Calculated properties

formula; system; method; remark; result
reaction H₃PO₄ + Sb(OH)₂(OSb(OH)₂) → P(O)(OH)₂(OSb(OH)₂) + Sb(OH)₃ in water; undissociated solutes at 1 mol L⁻¹ in pure water, no explicit solvent molecules; PBE0-D3(BJ)/SMD//B3LYP-D4; checked against only a few measurements; ΔrG(25 °C) -26.2 kJ mol⁻¹
aqueous reaction H2O + H8OSi4 (SMILES O[SiH]1[SiH2][SiH2][SiH2]1) → SiH(OH)2(SiH2SiH2SiH3); undissociated solutes at 1 mol L⁻¹ in pure water, no explicit solvent molecules; ωB97M-V/SMD//B3LYP-D4; checked against only a few measurements; "ΔrG(25 °C) -128.5 kJ mol⁻¹; reaction electronic energy -152.3 kJ mol⁻¹"
aq. reaction producing SiH₃(NH₂) + SiF(NH₂)₂(OOH) from SiF(NH₂)₂(NHSiH₃) + H₂O₂; undissociated solutes at 1 mol L⁻¹ in pure water, no explicit solvent molecules; LC-ωPBE-D3(BJ)/SMD//B3LYP-D4; checked against only a few measurements; ΔrG(25 °C) -12.0 kJ mol⁻¹
the aqueous reaction CH3C(O)OOH + H15FSi10 (SMILES F[Si]12[SiH2][SiH]3[SiH2][SiH]([SiH2][SiH]([SiH2]3)[SiH2]1)[SiH2]2) → CH3COOH + H15FOSi10 (SMILES F[Si]12O[SiH2][SiH]3[SiH2][SiH]([SiH2][SiH]([SiH2]3)[SiH2]1)[SiH2]2); undissociated molecules at 1 mol/L in pure water, no explicit solvent; PBE0-D3(BJ)/SMD//B3LYP-D4; checked against only a few measurements; ΔrG(25 °C) -474.5 kJ mol⁻¹
the aqueous reaction Cl2 + GeH2(GeH3)2 → GeH2Cl(GeH3) + GeH3Cl; undissociated molecules at 1 mol/L in pure water, no explicit solvent; LC-ωPBE-D3(BJ)/SMD//B3LYP-D4; checked against only a few measurements; ΔrG(25 °C) -303.4 kJ mol⁻¹
the aqueous reaction H3PO4 + [B(OH)3(OSiH3)]⁻ → [P(O)(OH)2(OB(OH)3)]⁻ + SiH3(OH); undissociated molecules at 1 mol/L in pure water, no explicit solvent; ωB97M-V/C-PCM//B3LYP-D4; checked against only a few measurements; ΔrG(25 °C) -57.1 kJ mol⁻¹
the aqueous reaction HF + Si(SiH3)4 → SiF(SiH3)3 + SiH4; undissociated molecules at 1 mol/L in pure water, no explicit solvent; PBE0-D3(BJ)/SMD//B3LYP-D4; "checked against only a few measurements; the continuum hydrates HF too weakly"; ΔrG(25 °C) -54.5 kJ mol⁻¹
the aqueous reaction HCl + W(O)2(OH)(OW(O)2(OH)) → W(O)2Cl(OH) + W(O)2(OH)2; undissociated molecules at 1 mol/L in pure water, no explicit solvent; PBE0-D3(BJ)/SMD//B3LYP-D4; checked against only a few measurements; ΔrG(25 °C) -6.2 kJ mol⁻¹
reaction in water with reactants CH₃COOH and Si(OH)₃(NH₂) and products Si(OH)₃(OC(O)(CH₃)) and NH₃; undissociated solutes at 1 mol L⁻¹ in pure water, no explicit solvent molecules; ωB97M-V/SMD//B3LYP-D4; checked against only a few measurements; "ΔrG(25 °C) -21.1 kJ mol⁻¹; reaction electronic energy -26.2 kJ mol⁻¹"
aq. reaction producing HCl + SiH₂(OH)(SiH₃) from H₂O + SiH₂Cl(SiH₃); undissociated solutes at 1 mol L⁻¹ in pure water, no explicit solvent molecules; DLPNO-CCSD(T)/CBS//B3LYP-D4 plus ωB97M-V/SMD solvation; checked against only a few measurements; ΔrG(25 °C) 12.0 kJ mol⁻¹
aq. reaction producing SiF₄ + SiF(OH)₃ from HF + SiF(OH)₂(OSiF₃); undissociated solutes at 1 mol L⁻¹ in pure water, no explicit solvent molecules; PBE0-D3(BJ)/SMD//B3LYP-D4; "checked against only a few measurements; the continuum hydrates HF too weakly"; ΔrG(25 °C) -14.4 kJ mol⁻¹
aq. reaction producing GeH₂(ONH₂)(SiH₃) + SiH₄ from NH₂OH + GeH₂(SiH₃)₂; undissociated solutes at 1 mol L⁻¹ in pure water, no explicit solvent molecules; r²SCAN-D4/SMD//B3LYP-D4; checked against only a few measurements; ΔrG(25 °C) 7.8 kJ mol⁻¹